Simulation summary

At the LMBJ level, 4H-GeC (uniaxially strained by -1.5% along [0001]) shows an electron effective mass of 0.38 m_0. According to DFT-r2SCAN, an isolated sheet of Sb2S3 (+0.8% uniaxial strain along the shortest lattice vector) has a lattice constant a of 3.836 Å, a cell length b of 11.31 Å, a nearest-neighbor distance averaged over all atoms of 2.489 Å, a distance between the outermost atomic planes of 4.774 Å, a shortest S–neighbor distance in the first coordination shell of 2.424 Å and a maximum first-shell S–neighbour separation r_max of 2.660 Å. At the PET-OMat-S (machine-learned potential) level, ZrMoNi2Si4 (P4mm) shows a bulk modulus K of 152 GPa. According to vdW-DF-cx, Ti2Au2C (R-3m) has a calculated band gap Eg of 0.00 eV. At the MACE-MPA-0+D3(BJ) (machine-learned potential) level, Pb2Lu2ZnW2O12 (R-3) (remark: without LO-TO splitting) shows a highest phonon wavenumber at q = 0 (without LO–TO splitting) of 792 cm-1. At the DFT (LDA) level, TiCo2NiSi5 (P3m1) shows a N(E) within ~0.2 eV of EF of 0.442 states/eV per atom. At the DFT-PBEsol level, FeCo6Pt7 (C2/m) (+3% biaxial strain parallel to (001), zero out-of-plane strain) shows a magnetization M of 1.22 Bohr magnetons per atom. According to MS0, Na2TaVS4 (P-6) has a total-energy difference E − E(ordered P-6m2) of -6.896 meV/atom.